formula  symmetry  system  method  result
CaRhFeGe$_{2}$  I$\bar{4}$m2  -  vdW-DF-cx  density of states within about 0.2 eV of the Fermi energy 0.636 states/eV per atom; spin polarization P close to the Fermi level -33.94 %; highest spin moment of any atom 0.506 Bohr magnetons
MoNi$_{4}$  I4/m  +1% biaxial strain in the (110) plane  mBEEF  density of states within about 0.2 eV of the Fermi energy 1.001 states/eV per atom
Mg$_{2}$Fe$_{3}$Al  R$\bar{3}$m  -  LDA  density of states within about 0.2 eV of the Fermi energy 1.066 states/eV per atom; spin polarization P close to the Fermi level -27.94 %; Hill shear modulus 64.12 GPa; E$_{Hill}$ 161.6 GPa; elastic stiffness c11 188.9 GPa; elastic stiffness c12 78.87 GPa
NbCdI$_{4}$  C2/m  -  vdW-DF-cx  density of states within about 0.2 eV of the Fermi energy 0.713 states/eV per atom